Computed values

| Crystal | System | Method | Remark | Result |
|---|---|---|---|---|
| the aqueous cleavage of the Si-O bond of Si(OH)3-OTi(OH)3 (a cluster model of a silicate of Ti) by OH⁻ | 3 further explicit waters, etchant at 1 mol/L, associative path | PBE0-D3(BJ)/SMD//B3LYP-D4 | this method missed its lab check; the change with temperature is unreliable; the metal has fewer neighbors than in many solids, so may react far more easily than its film; the metal may hold too few waters; forms with a further bridge, which can be much lower, were left out | log10 of the per-bond transition state theory rate in s⁻¹ at 80 °C in 1 M etchant 1.0 |
| clean (110) facet of Mo | full inhibitor layer of N,N-dimethylaniline (bound by PhNMe2 → C8H10N* + ½ H2), 1.54 nm² slab cell, inhibitor loading 2.0 molecules/nm² | r2SCAN+rVV10 | - | largest opening diameter after removal of the most weakly bound molecule 5.2 Å; fraction of the surface shadowed by the molecules' van der Waals spheres 0.91; largest opening diameter 1.5 Å; mean thickness of the molecular layer, from the surface to each molecule's top atom 4.3 Å |